TaSnSe2(11-20) surface in P-6m2, #187, 6.8 Å slab
functional: r2SCAN+SOC
surface formation energy: 0.81 J/m2